Calculated properties

zirconium trichloride (ZrCl3) (space group #193) by RPBE → Zr spin moment 0.00 μB